Calculated properties

We ran PBE0-D3(BJ)//ωB97X-D3(BJ) on the gas-phase electron–AsO2H collision process yielding the AsO2⁺ fragment ion, a neutral H atom and 2 free electrons (remark: not checked against measurements) and found that its thermochemical threshold energy at 0 K is 13.05 eV.
We ran PBE0-D3(BJ)//ωB97X-D3(BJ) on the gas-phase dissociative ionization e⁻ + MoO2(NEt2) → MoO2⁺ + NEt2 + 2 e⁻ (remark: not checked against measurements) and found that its thermochemical threshold energy at 0 K is 12.48 eV.
We ran PBE0-D3(BJ)//ωB97X-D3(BJ) on the gas-phase dissociative electron attachment e⁻ + CCl2 → CCl + Cl⁻ (remark: not checked against measurements) and found that its thermochemical threshold energy at 0 K is -0.16 eV.
We ran B2GP-PLYP-D3(BJ)//ωB97X-D3(BJ) on the gas-phase dissociative electron attachment e⁻ + NHMe → CH3 + NH⁻ (parent molecule: methylaminyl radical) (remark: not checked against measurements) and found that its thermochemical threshold energy at 0 K is 2.98 eV.
When the gas-phase ion-pair formation e⁻ + AlCl(OtBu) → Al(OtBu)⁺ + Cl⁻ + e⁻ is calculated with B2GP-PLYP-D3(BJ)//ωB97X-D3(BJ) (remark: not checked against measurements), the thermochemical threshold energy at 0 K is 7.87 eV.
We ran r2SCAN-D4//ωB97X-D3(BJ) on the gas-phase dissociative ionization e⁻ + MoCl4(NCMe) → MoCl4⁺ + MeCN + 2 e⁻ (NCMe: acetonitrile) (remark: not checked against measurements) and found that its thermochemical threshold energy at 0 K is 9.41 eV.
We ran r2SCAN-D4//ωB97X-D3(BJ) on the gas-phase dissociative ionization e⁻ + HfCl → Hf + Cl⁺ + 2 e⁻ (remark: not checked against measurements; an atom's spin-orbit lowering may be too small) and found that its thermochemical threshold energy at 0 K is 18.14 eV.
When the gas-phase dissociative electron attachment e⁻ + ZnMeF → ZnMe⁻ + F is calculated with ωB97M-V//ωB97X-D3(BJ) (remark: not checked against measurements), the thermochemical threshold energy at 0 K is 4.72 eV.
We ran r2SCAN-D4//ωB97X-D3(BJ) on the gas-phase ion-pair formation e⁻ + SnMe(OH)2 → SnMe(OH)⁺ + OH⁻ + e⁻ (remark: not checked against measurements) and found that its thermochemical threshold energy at 0 K is 8.97 eV.
When the gas-phase dissociative ionization e⁻ + GeH3(NEtMe) → GeH3⁺ + NEtMe + 2 e⁻ is calculated with B2GP-PLYP-D3(BJ)//ωB97X-D3(BJ) (remark: not checked against measurements), the thermochemical threshold energy at 0 K is 10.93 eV.
When the gas-phase dissociative electron attachment e⁻ + ZrCl3(NMe2) → ZrCl3 + NMe2⁻ is calculated with r2SCAN-D4//ωB97X-D3(BJ) (remark: not checked against measurements), the thermochemical threshold energy at 0 K is 3.29 eV.
We ran r2SCAN-D4//ωB97X-D3(BJ) on the gas-phase dissociative electron attachment e⁻ + TaF2Cl3 → TaF2Cl2⁻ + Cl (remark: not checked against measurements) and found that its thermochemical threshold energy at 0 K is 2.35 eV.
When the gas-phase electron-impact dissociative ionization MoHF5 + e⁻ → MoHF4⁺ (rearranged) + F + 2e⁻ is calculated with PBE0-D3(BJ)//ωB97X-D3(BJ) (remark: not checked against measurements; lacks the spin-orbit correction), the thermochemical threshold energy at 0 K is 12.65 eV.
We ran CCSD(T)//ωB97X-D3(BJ) on the gas-phase dissociative ionization e⁻ + TaMe2 → TaMe⁺ + CH3 + 2 e⁻ (remark: not checked against measurements; spin-contaminated) and found that its thermochemical threshold energy at 0 K is 9.95 eV.
When the electron-attachment-induced fragmentation of vapor-phase LaO(OH) into La(OH)⁻ and neutral O is calculated with ωB97M-V//ωB97X-D3(BJ) (remark: not checked against measurements), the thermochemical threshold energy at 0 K is 6.78 eV.
When the gas-phase dissociative ionization e⁻ + SnH3F → SnH3 + F⁺ + 2 e⁻ is calculated with CCSD(T)//ωB97X-D3(BJ) (remark: not checked against measurements), the thermochemical threshold energy at 0 K is 22.37 eV.